| Formula | Space group | Case | Theory | Remark | Result |
|---|---|---|---|---|---|
| amorphous SiO2 film surface with an areal OH density of 4.1/nm² | - | reaction [C2H5O]* + MoOCl4 → Cl* + [C2H5O]MoOCl3 at a full inhibitor layer of ethanol (bound by EtOH + OH* → C2H5O* + H2O; 3.4 per nm²), 1.45 nm² cell | r2SCAN+rVV10 | an unconfirmed saddle; one patch of a glass that a learned potential made; the slab has a lower form | r‡(Mo–O) for the reacting atoms 1.95 angstrom; r‡(Cl–Si) for the reacting atoms 2.20 angstrom; r‡(Mo–Cl) for the reacting atoms 2.67 angstrom; r‡(O–Si) for the reacting atoms 2.32 angstrom |
| gaseous Ru(CO)3(NMe3)⁻ | - | doublet, anion of: tricarbonyl(trimethylamine)ruthenium | ωB97X-D3(BJ) | - | minimum Ru–C distance between central atom and ligand 1.851 angstrom; center-to-ligand d_max(Ru–C) 1.871 angstrom; Ru-N internuclear distance 2.324 angstrom; smallest ∠(C–Ru–C) 96 degrees; maximum C-Ru-C angle 120 degrees; smallest C–Ru–N bond angle 100 degrees |
| gas-phase dissociative electron attachment e⁻ + Mg(NH2)(OiPr) → Mg(OiPr) + NH2⁻ | - | - | B2GP-PLYP-D3(BJ)//ωB97X-D3(BJ) | not checked against measurements | thermochemical reaction threshold ΔE(0 K) 2.83 eV |
| wurtzite GaN with Sc on 41.7% of the cation sites | - | (0001) film at 0% biaxial strain, one quasi-random Ga28Sc20N48 cell | DFT (LDA) | not checked against measurements | thickness coupling coefficient kt² 15.3 % |
| the reaction CH3CHCH* → CH3CCH* + H* on Al/Ir-terminated IrAl(110) | - | - | optB88-vdW//rev-vdW-DF2 | the same calculation in rev-vdW-DF2 missed its lab check | activation energy from the adsorbed reactant 0.52 eV |
| formation of Si(CH3)2(OC(CH3)(CHC(CH3)(O)))* and CH3* from Si(CH3)3(OC(CH3)(CHC(CH3)(O)))* on the Mo(110) slab | - | - | harmonic transition-state theory on optB88-vdW//rev-vdW-DF2 | the same calculation in rev-vdW-DF2 missed its lab check on barriers; it probably has a faster way to split; only an estimate, as no saddle converged | log₁₀ of the forward rate constant k_f (s⁻¹) at 200 °C 8.6; log₁₀ of the forward rate constant k_f (s⁻¹) at 300 °C 9.2; log₁₀ of the forward rate constant k_f (s⁻¹) at 400 °C 9.6; log10 of the site-normalized backward rate constant in s⁻¹ at unit coverages, 300 °C 4.5; log10 of the reactive sticking coefficient at 300 °C 0.0 |
| TiO2 in the anatase structure | - | (112) film at +2% biaxial strain, space group C2/c | r2SCAN+rVV10 | not checked against measurements | computed bandgap energy 2.51 eV |
| amorphous InGaZnO4 (cooled at 270 K/ps) | - | Zn atom (bonded to 4 O and 1 H; to 4 O without the defect; 2.10 Å from the defect) at interstitial H (charge -1; as H on metal; nearest metals Zn at 1.7 Å, In at 2.0 Å, Zn at 2.1 Å, Ga at 2.7 Å and Ga at 3.4 Å) | DFT-r2SCAN | such values missed their lab check; a learned potential made the glass; usually not the lowest form at this charge | ⁶⁷Zn quadrupolar coupling constant C_Q -23.2 MHz; asymmetry parameter of the nuclear quadrupole interaction 0.59 |
| gas-phase reaction NbF5(NHMe2) → NbF5 + HNMe2 | - | - | CCSD(T)//PBE0-D3(BJ) | not checked against measurements | bond dissociation enthalpy, ΔH_298 144.4 kJ/mol |
| amorphous indium gallium zinc oxide with an atomic ratio of In:Ga:Zn = 1:1:4 | - | O atom (bonded to 1 In and 3 Zn at 1.98 to 2.27 Å), defect-free, quenched sample 4 | HSE06 on r2SCAN geometries | such values missed their lab check; a learned potential made the glass; the sign means little, as η is near 1 | nuclear quadrupole coupling constant C_Q of ¹⁷O -2.11 MHz |
| the gas-phase protolysis SiCl4 + HCOOH → SiCl3OCHO + HCl | - | - | PBE0-D3(BJ)//ωB97X-D3(BJ) | - | heat of reaction ΔH at 298 K 9.5 kJ/mol |
| NTa | P-6m2 | - | PBEsol on rescaled r2SCAN geometries | not checked against measurements | bulk ballistic conductance per unit area along [0001] at 300 K 0.0320 ×10¹⁵ S/m² |
| surface reaction SiHOCH(CH2N(CH3)2)(CH3)(ads) → dmap(ads) + SiH(ads) on Ni/Si-terminated NiSi(111) | - | dmap: 1-dimethylamino-2-propoxide | optB88-vdW//rev-vdW-DF2 | not checked against measurements; the surface itself rearranges | reaction energy for separately adsorbed reactants and products -1.00 eV |
| Ru/o-Hf0.5Zr0.5O2/Ru stack in short circuit ((111)-oriented Pca2_1 film, (0001)-oriented metal) | - | 6 cation planes thick, ordered alloy, hcp Ru strained to fit the film, abrupt single-domain model, polarization counted from cubic fluorite, with 1/2 O added for each outermost cation at its top interface | TASK on r2SCAN+rVV10 geometries | not checked against measurements; such voltages were far off in lab checks, mostly with the wrong sign | built-in voltage (Φ_Bn,top − Φ_Bn,bottom)/q at D = 0 0.44 V |
| overall reaction Ni(CH2CHCH2)2(g) + (2/3) Si3H8(g) = NiSi2(s) + 2 CH3CHCH2(g) + (5/3) H2(g) | - | - | CCSD(T) with measured sublimation enthalpies and rev-vdW-DF2's formation energy of the solid | - | 298 K reaction enthalpy -3.19 eV |
| polar Pca2₁ ZrO2 with cation-site fractions of 6.25% Gd and 6.25% Nb | - | stress-free, one quasi-random Zr28Gd2Nb2O64 cell | DFT-PBEsol | - | ε_r^S (static, mean) 27.7; static dielectric constant along the long a axis at fixed strain 23.5; clamped static relative permittivity along b 30.6; clamped static relative permittivity along the polar axis c 28.9 |
| Ru | P63/mmc | free-standing [2-1-10] nanowire (d = 1.21 nm), 23 atoms per repeat | DFT-r2SCAN | magnetic here, unlike the bulk, perhaps spuriously | mean bond-length relaxation (d_relaxed − d_ideal)/d_ideal from the ideal cut -1.3 %; maximum internuclear distance across the wire 10.8 angstrom |
| 2H-WSe2 | P63/mmc | Bi on Se's site | r2SCAN+rVV10 with HSE06 band edges | this method missed its lab check on levels | zero-phonon line for electron capture in charge state 0 1.18 eV; relaxation energy E_rel (electron capture, initial charge 0) 0.09 eV; average vibrational quantum for electron capture by a centre of charge 0 18 meV; HR factor S, lower limit (e⁻ capture, charge state 0) 4.7; classical barrier for nonradiative electron capture in the 0 charge state 3.44 eV; 300 K emission peak width (FWHM) for capture of a CBM electron by the 0 charge state 0.16 eV |
| O3W | P21/c | F_i | DD-RSH-CAM | a lower state may be missing; the guest may have taken a host atom's site; this method missed its lab check | highest stable defect charge state 3 e |
| the aqueous reaction H3PO4 + GeF(OH)2(OSiH3) → P(O)(OH)2(OGeF(OH)2) + SiH3(OH) | - | undissociated molecules at 1 mol/L in pure water, no explicit solvent | r2SCAN-D4/SMD//B3LYP-D4 | checked against only a few measurements | Gibbs free energy change for the reaction at 25 °C 6.3 kJ/mol |
| antipolar orthorhombic (Pbca) Hf0.5Zr0.5O2 with Ba on 6.25% of the cation sites and compensating vacancies on 3.12% of the O sites | - | stress-free, one quasi-random Hf15Zr15Ba2O62 cell | DFT-PBEsol | not checked against measurements | relative energy with respect to the ferroelectric Pca2_1 phase -22.1 meV per formula unit |
| gas-phase dissociation Se(OEt)2 → Se(OEt) + OEt | - | - | ωB97M-V//ωB97X-D3(BJ) | not checked against measurements; a structure keeps a stray imaginary mode | D_0 2.34 eV |
| loss of neutral NH2 on electron ionization of gas-phase W(NH2) to leave W⁺ and 2 free electrons | - | - | PBE0-D3(BJ)//ωB97X-D3(BJ) | not checked against measurements; a ground state's spin is unsure | thermochemical reaction threshold ΔE(0 K) 11.28 eV |
| diamond cubic Si | - | Y_i, charge +2, spin 1/2, about C3v symmetry, nucleus: Si with 4 Si at 2.35 to 2.36 Å, 6.11 Å from the atom with the most spin, mean of 6 alike | DD-PBE0 on HSE06 geometries | - | spin-up minus spin-down electron count in the atom's Voronoi cell 0.007 electrons |
| antiparallel-stacked bilayer ZrSe2 (AbC CbA) | - | at -4% biaxial strain, sites lettered from the bottom, anions in capitals | DFT (LDA) | not checked against measurements; rough, as the gap is nearly or fully closed | total energy relative to the AbC AcB stacking 56.94 meV per unit cell; interlayer gap Δz between the interfacial atomic planes 3.355 angstrom |
| HfO4Zr | P-1 | F_O, an ordered alloy, on the 2i site with 1 Hf + 2 Zr + 1 O neighbours at a mean 2.20 Å | DFT-HSE06 | the host's gap may be too narrow; this method missed its lab check | (0/+1) thermodynamic transition level above the valence band edge 5.22 eV; (0/+1) thermodynamic transition level below the conduction band edge 0.23 eV |
| a free-standing (100) film of 4 cation layers cut from β (C2/m) Ga2O3 | - | indexed on a 12.2 × 3.0 × 5.8 Å cell, bare | r2SCAN+rVV10 | not checked against measurements | mean Bader charge of the cations in cation layer 1, counted inward from the surface and averaged over the two faces 1.92 e; mean Bader charge of the cations in cation layer 2, counted inward from the surface and averaged over the two faces 1.96 e |
| 4H-CSi | - | nearest-neighbor O_C–V_Si pair, in its lowest form at each charge | DFT-HSE06 | not checked against measurements | (0/+1) thermodynamic transition level above the valence band edge 1.02 eV; pressure coefficient of the (+1/0) transition level relative to the valence band maximum -9 meV/GPa; ∂(E_CBM − ε(+1/0))/∂P 11 meV/GPa |
| BH2OC(CF3)(CHC(CF3)(O)) adsorbate on Ir(111) | - | - | detailed balance with unit sticking on rev-vdW-DF2 | this method missed its lab check on binding energies; a bond is so stretched that an adsorbate may be little more than its pieces; some starts fell apart, so it may be short-lived | log10 of the thermal desorption rate constant k_des in s⁻¹ at 200 °C -2.9; log10 of the thermal desorption rate constant k_des in s⁻¹ at 300 °C 0.9; log10 of the thermal desorption rate constant k_des in s⁻¹ at 400 °C 3.6 |
| aqueous cleavage of the Sn-O bond of Sn(CH3)(OH)2-OSn(OH)2CH3 (a cluster model of a tin-oxo resist) by two HF | - | 3 further explicit waters, etchant at 1 mol/L, its parts already together, a path on which the metal first binds the new group | ωB97M-V/SMD//B3LYP-D4 | this method missed its lab check; includes the metal's uptake of water; the metal may hold too few waters; forms with a further bridge, which can be much lower, were left out | Gibbs free energy of the reactant complex relative to the separated reactants at 25 °C -27.4 kJ/mol; free energy of the Sn–F bond-forming transition state TS1 relative to the isolated reactants at 25 °C 6.8 kJ/mol; G_rel of the 1st intermediate (intact bond, new metal-bound group other than H2O, T = 25 °C, referenced to separated reactants) -23.6 kJ/mol; ΔG(separated reactants → Int2) at 25 °C, with the bond still intact and a new ligand other than water on the metal -48.0 kJ/mol; Gibbs energy ΔG at 25 °C of the third intermediate referenced to the separated reactants (uncleaved bond, new ligand other than water at the metal centre) -73.0 kJ/mol; fourth transition-state free energy with respect to infinitely separated reactants (3 hydrogen transfers, 25 °C) -41.6 kJ/mol |
| gas-phase reaction Cu(NEtMe) → Cu + NEtMe | - | - | PBE0-D3(BJ) | - | d_reactant(Cu-N), leaving ligand 1.815 angstrom; Σ(Wiberg-Mayer bond orders) to the leaving ligand 0.77; reciprocal of the compliance constant of the bond that breaks 243 N/m; Bader charge of the leaving ligand in the reactant -0.42 e; vertical bond dissociation energy, electronic energy only 180 kJ/mol |
| (Al, P) co-doped rutile TiO2 with 1 Al and 1 P on Ti sites in 8 formula units | - | lowest arrangement found, stress-free, space group P1, the ideal rutile cell's axes a ≤ b | PBEsol on r2SCAN+rVV10 geometries | not checked against measurements | average BEC of Al along a 3.35 e; average Al Born charge Z* parallel to b 3.41 e; average dynamical effective charge of aluminum in the c direction 3.95 e; average BEC of O along a -2.38 e; average O Born charge Z* parallel to b -2.49 e; average dynamical effective charge of oxygen in the c direction -3.03 e |